Calculations on a bilayer of α-In2Se3 (fourfold side up) on α-In2Se3 (fourfold side down) in AbBcA CaBbC stacking (sites lettered from the bottom, anions in capitals) with r2SCAN+rVV10 (remark: not checked against measurements) yield a valence band edge relative to the vacuum level above the top surface (at 0.30 of the distance from Γ to M) of -5.297 eV, a fraction of the VBM state localized on layer 1 from the bottom of 50 %, a fraction of the VBM state localized on layer 2 from the bottom of 50 %, a Γ-valley conduction band edge Ec relative to the vacuum level on the upper side of -4.276 eV, a fraction of the CBM probability density in layer 1 from the bottom of 50 % and a fraction of the CBM probability density in layer 2 from the bottom of 50 %.

Calculations on a parallel bilayer of GaSe-type AlTe on InSe in AbbA BccB stacking (sites lettered from the bottom, anions in capitals, strained to a common lattice) with optB86b-vdW (remark: not checked against measurements) yield a vacuum-aligned VBM (upper-side vacuum) of -5.377 eV and a conduction band edge with respect to the vacuum level above the slab of -4.356 eV.

Calculations on a 5-layer stack of WSe2 in AbA CaC AcA BaB AbA stacking (sites lettered from the bottom, anions in capitals) with DFT (LDA) (remark: not checked against measurements) yield a vacuum-aligned VBM (upper-side vacuum) of -5.011 eV and a conduction band edge with respect to the vacuum level above the slab of -4.069 eV.

Calculations on a 5-layer stack of GaSe in AbbA CaaC AbbA CaaC AbbA stacking (sites lettered from the bottom, anions in capitals) with DFT (LDA) (remark: not checked against measurements) yield a vacuum-aligned VBM (upper-side vacuum) of -5.276 eV and a conduction band edge with respect to the vacuum level above the slab of -4.168 eV.

With DFT (LDA), we obtain for an AbbA CbA-stacked antiparallel heterobilayer of HfSe₂ on GaSe (sites lettered from the bottom, anions in capitals, strained to a common lattice) (remark: not checked against measurements) a vacuum-aligned VBM (upper-side vacuum) of -5.647 eV and a conduction band edge with respect to the vacuum level above the slab of -5.305 eV.

With r2SCAN+rVV10, we obtain for a 5-layer stack of WS2 in AbA BcB CaC BcB CbC stacking (sites lettered from the bottom, anions in capitals) (remark: not checked against measurements) an E_VBM(Γ) − E_vac (top side) of -5.300 eV, a fraction of the VBM state localized on layer 1 from the bottom of 4 %, a fraction of the VBM state localized on layer 2 from the bottom of 24 %, a fraction of the VBM state localized on layer 3 from the bottom of 43 %, a fraction of the VBM state localized on layer 4 from the bottom of 24 % and a fraction of the VBM state localized on layer 5 from the bottom of 4 %.

Calculations on a 7-layer stack of BN in Ab Bc Ca Ab Bc Ca Ab stacking (sites lettered from the bottom, anions in capitals) with r2SCAN+rVV10 (remark: not checked against measurements) yield an absolute K-point VBM position (referenced to the vacuum above) of -5.355 eV, a fraction of the VBM state localized on layer 1 from the bottom of 100 %, a fraction of the VBM state localized on layer 2 from the bottom of 0.00 %, a fraction of the VBM state localized on layer 3 from the bottom of 0.00 %, a fraction of the VBM state localized on layer 4 from the bottom of 0.00 % and a fraction of the VBM state localized on layer 5 from the bottom of 0.00 %.

With rev-vdW-DF2, we obtain for a 5-layer stack of MoS2 in AbA CaC BcB CbC BaB stacking (sites lettered from the bottom, anions in capitals) (remark: not checked against measurements) a vacuum-aligned VBM (upper-side vacuum) of -5.557 eV and a conduction band edge with respect to the vacuum level above the slab of -4.631 eV.

Calculations on a 4-layer stack of H-MoTe2 in AbA BcB CbC BaB stacking (sites lettered from the bottom, anions in capitals) with optB86b-vdW (remark: not checked against measurements) yield a vacuum-aligned VBM (upper-side vacuum) of -5.011 eV and a conduction band edge with respect to the vacuum level above the slab of -4.171 eV.

Calculations on ML GeS (structure type: SnS) (at +4% strain along the zigzag axis with the other axis held, relaxed from a polar start) with DFT-r2SCAN (remark: not checked against measurements) yield a vacuum-aligned VBM (upper-side vacuum) of -5.372 eV and a conduction band edge with respect to the vacuum level above the slab of -3.181 eV.

With HSE06 on r2SCAN+rVV10 geometries, we obtain for a 4-layer stack of InSe in AbbA CaaC AccA CaaC stacking (sites lettered from the bottom, anions in capitals) (remark: not checked against measurements) a VBM energy at 0.11 of the way from Γ to K, with the vacuum level above the slab set to zero of -5.948 eV, a fraction of the VBM state localized on layer 1 from the bottom of 16 %, a fraction of the VBM state localized on layer 2 from the bottom of 37 %, a fraction of the VBM state localized on layer 3 from the bottom of 34 %, a fraction of the VBM state localized on layer 4 from the bottom of 14 % and a Γ-valley conduction band edge Ec relative to the vacuum level on the upper side of -4.419 eV.

Calculations on a vertical stack of monolayer BN (top) and polar monolayer CuBiP₂Se₆ (bottom) (√7×√7 on 1×1 cells, rotated by 19°, the polar layer strained to fit, the polar layer's dipole towards BN, which lies on its side with the Cu) with rev-vdW-DF2 (remark: not checked against measurements) yield a vacuum-aligned VBM (upper-side vacuum) of -5.558 eV and a conduction band edge with respect to the vacuum level above the slab of -4.395 eV.

With r2SCAN+rVV10, we obtain for the ML MoS₂/ML Al₂Se₃ vdW heterostructure (Al₂Se₃ in the polar α-In₂Se₃ phase) (2×2 on √3×√3 cells, rotated by 30°, the polar layer strained to fit, the polar layer's dipole away from MoS2, which lies on its sixfold side) (remark: not checked against measurements) a valence band maximum relative to the vacuum above (at Γ in the supercell's folded zone) of -6.117 eV, a fraction of the VBM state localized on layer 1 from the bottom of 4 %, a fraction of the VBM state localized on layer 2 from the bottom of 96 %, a conduction band minimum relative to the vacuum above (at M in the supercell's folded zone) of -4.883 eV, a fraction of the CBM probability density in layer 1 from the bottom of 98 % and a fraction of the CBM probability density in layer 2 from the bottom of 2 %.

With DFT (LDA), we obtain for a 5-layer stack of GaS in AbbA BccB CaaC AbbA BccB stacking (sites lettered from the bottom, anions in capitals) (remark: not checked against measurements) a vacuum-aligned VBM (upper-side vacuum) of -5.793 eV and a conduction band edge with respect to the vacuum level above the slab of -4.270 eV.

Calculations on ML SnTe (structure type: SnS) (at +4% strain along the zigzag axis with the other axis held, relaxed from a polar start) with HSE06 on r2SCAN+rVV10 geometries (remark: not checked against measurements; another form is lower than the polar one) yield a VBM energy at 0.80 of the way from Γ to Y, with the vacuum level above the slab set to zero of -4.699 eV and a conduction band minimum relative to the vacuum above (at 0.80 of the way from Γ to X) of -3.464 eV.

With HSE06 on r2SCAN+rVV10 geometries, we obtain for an antiparallel bilayer of HfSe2 in AbC AcB stacking (under a vertical pressure of 4 GPa, sites lettered from the bottom, anions in capitals) (remark: not checked against measurements) an E_VBM(Γ) − E_vac (top side) of -6.026 eV, a fraction of the VBM state localized on layer 1 from the bottom of 66 %, a fraction of the VBM state localized on layer 2 from the bottom of 34 %, a conduction band minimum at M relative to the top vacuum level of -4.808 eV, a fraction of the CBM probability density in layer 1 from the bottom of 28 % and a fraction of the CBM probability density in layer 2 from the bottom of 72 %.

With rev-vdW-DF2, we obtain for a bilayer of MoSSe (S-Mo-Se from the bottom) in AbA CaC stacking (sites lettered from the bottom, anions in capitals) (remark: not checked against measurements) a vacuum-aligned VBM (upper-side vacuum) of -4.694 eV and a conduction band edge with respect to the vacuum level above the slab of -3.847 eV.

With DFT (LDA), we obtain for a stack of MoSe2, WSe2 and WSe2 (bottom to top) in AbA BcB CbC stacking (sites lettered from the bottom, anions in capitals, strained to a common lattice) (remark: not checked against measurements) a vacuum-aligned VBM (upper-side vacuum) of -5.135 eV and a conduction band edge with respect to the vacuum level above the slab of -4.147 eV.

Calculations on a bilayer of α-In2Se3-type Ga2Se3 (fourfold side down) on α-In2Se3-type Ga2Se3 (fourfold side up) in AcBbA CbBaC stacking (sites lettered from the bottom, anions in capitals) with DFT (LDA) (remark: not checked against measurements) yield a vacuum-aligned VBM (upper-side vacuum) of -6.163 eV and a conduction band edge with respect to the vacuum level above the slab of -5.382 eV.

With rev-vdW-DF2, we obtain for untwisted double-layer MoSe₂ with staggered AbA BcB stacking order (under a vertical pressure of 0.5 GPa, sites lettered from the bottom, anions in capitals) (remark: not checked against measurements) a vacuum-aligned VBM (upper-side vacuum) of -5.333 eV and a conduction band edge with respect to the vacuum level above the slab of -4.205 eV.

Calculations on an antiparallel bilayer of WSi2N4 on MoSi2N4 in AbBcBbA BaAcAaB stacking (sites lettered from the bottom, anions in capitals, strained to a common lattice) with rev-vdW-DF2 with spin-orbit coupling (remark: not checked against measurements) yield an E_VBM(Γ) − E_vac (top side) of -5.369 eV, a fraction of the VBM state localized on layer 1 from the bottom of 6 %, a fraction of the VBM state localized on layer 2 from the bottom of 94 %, a conduction band minimum at K relative to the top vacuum level of -3.846 eV, a fraction of the CBM probability density in layer 1 from the bottom of 100 % and a fraction of the CBM probability density in layer 2 from the bottom of 0.00 %.

Calculations on the ML ZrSe₂/ML Ga₂Se₃ vdW heterostructure (Ga₂Se₃ in the polar α-In₂Se₃ phase) (1×1 on 1×1 cells, the polar layer strained to fit, the polar layer's dipole away from ZrSe2, which lies on its sixfold side) with rev-vdW-DF2 (remark: not checked against measurements) yield a vacuum-aligned VBM (upper-side vacuum) of -5.765 eV and a conduction band edge with respect to the vacuum level above the slab of -5.392 eV.

With DFT-r2SCAN, we obtain for ML GeSe (structure type: SnS) (at +2% biaxial strain, relaxed from a polar start) (remark: not checked against measurements) a vacuum-aligned VBM (upper-side vacuum) of -5.279 eV and a conduction band edge with respect to the vacuum level above the slab of -3.292 eV.

With HSE06 on r2SCAN+rVV10 geometries, we obtain for the ML MoS₂/ML Ga₂S₃ vdW heterostructure (Ga₂S₃ in the polar α-In₂Se₃ phase) (2×2 on √3×√3 cells, rotated by 30°, the polar layer strained to fit, the polar layer's dipole towards MoS2, which lies on its fourfold side) (remark: not checked against measurements) a valence band maximum relative to the vacuum above (at 0.50 of the way from Γ to K in the supercell's folded zone) of -6.065 eV, a fraction of the VBM state localized on layer 1 from the bottom of 100 %, a fraction of the VBM state localized on layer 2 from the bottom of 0.00 %, a conduction band minimum relative to the vacuum above (at K in the supercell's folded zone) of -4.211 eV, a fraction of the CBM probability density in layer 1 from the bottom of 0.00 % and a fraction of the CBM probability density in layer 2 from the bottom of 100 %.

Calculations on the MoSSe/WSe₂ bilayer (AbA CaC stacking, top layer ordered Se-Mo-S from the interface outward) (sites lettered from the bottom, anions in capitals, strained to a common lattice) with HSE06 on r2SCAN+rVV10 geometries (remark: not checked against measurements) yield an absolute K-point VBM position (referenced to the vacuum above) of -6.199 eV, a fraction of the VBM state localized on layer 1 from the bottom of 99 %, a fraction of the VBM state localized on layer 2 from the bottom of 1 %, a conduction band minimum at K relative to the top vacuum level of -4.585 eV, a fraction of the CBM probability density in layer 1 from the bottom of 0.00 % and a fraction of the CBM probability density in layer 2 from the bottom of 100 %.

With HSE06 on r2SCAN+rVV10 geometries, we obtain for monolayer GaSe on a polar monolayer of α-In2Se3-type Ga2Se3 (1×1 on 1×1 cells, the polar layer strained to fit, the polar layer's dipole away from GaSe, which lies on its sixfold side) (remark: not checked against measurements) a VBM energy at 0.21 of the way from Γ to K, with the vacuum level above the slab set to zero of -6.194 eV, a fraction of the VBM state localized on layer 1 from the bottom of 14 %, a fraction of the VBM state localized on layer 2 from the bottom of 86 %, a conduction band minimum at M relative to the top vacuum level of -4.637 eV, a fraction of the CBM probability density in layer 1 from the bottom of 98 % and a fraction of the CBM probability density in layer 2 from the bottom of 2 %.

With optB86b-vdW, we obtain for a stack of MoS2, MoS2 and WS2 (bottom to top) in AbA CaC BcB stacking (sites lettered from the bottom, anions in capitals, strained to a common lattice) (remark: not checked against measurements) a vacuum-aligned VBM (upper-side vacuum) of -5.442 eV and a conduction band edge with respect to the vacuum level above the slab of -4.301 eV.

With rev-vdW-DF2, we obtain for a 3-layer stack of WSi2N4 in AbBcBbA CaAbAaC AcCbCcA stacking (sites lettered from the bottom, anions in capitals) (remark: not checked against measurements) a vacuum-aligned VBM (upper-side vacuum) of -5.295 eV and a conduction band edge with respect to the vacuum level above the slab of -3.415 eV.

With rev-vdW-DF2, we obtain for a vertical stack of monolayer HfS₂ (top) and polar monolayer CuInP₂S₆ (bottom) (√3×√3 on 1×1 cells, rotated by 30°, the polar layer strained to fit, the polar layer's dipole away from HfS2, which lies on its side without the Cu) (remark: not checked against measurements) a vacuum-aligned VBM (upper-side vacuum) of -6.526 eV and a conduction band edge with respect to the vacuum level above the slab of -5.353 eV.

Calculations on a bilayer of WSSe (S-W-Se from the bottom) on MoSSe (S-Mo-Se from the bottom) in AbA CaC stacking (sites lettered from the bottom, anions in capitals, strained to a common lattice) with HSE06 on r2SCAN+rVV10 geometries (remark: not checked against measurements) yield an E_VBM(Γ) − E_vac (top side) of -4.806 eV, a fraction of the VBM state localized on layer 1 from the bottom of 79 %, a fraction of the VBM state localized on layer 2 from the bottom of 21 %, a conduction band minimum at K relative to the top vacuum level of -3.257 eV, a fraction of the CBM probability density in layer 1 from the bottom of 0.00 % and a fraction of the CBM probability density in layer 2 from the bottom of 100 %.